{"formula": "CoNiSi4", "sg": "C2/m", "case": "-1.6% biaxial strain in the (001) plane", "xc": "SevenNet-l3i5 (machine-learned potential)", "average volume per atom [Å3/atom]": 12.9}
{"formula": "HfMoNi", "sg": "Imma", "case": "-1.5% biaxial strain in the (001) plane", "xc": "SevenNet-0 (machine-learned potential)", "energy relative to the unstrained structure [meV/atom]": 3.119, "mean in-plane normal stress in the tension-positive convention [GPa]": -2.132}